First-principles data

formula & symmetry & case & functional & calculated band gap [eV] \\
\hline
B2 CoSi & - & uniaxial strain ∥ [001]: -0.5% & HSE12s & 0.0 \\
BaRhCu2 & R-3m & - & HSE03+SOC & 0.0 \\
InLaOY2 & P4/mmm & using the Y2ScInO cell parameters & HSEsol & 0.0 \\
Ba2STe & P4/mmm & - & HSE06 & 2.5 \\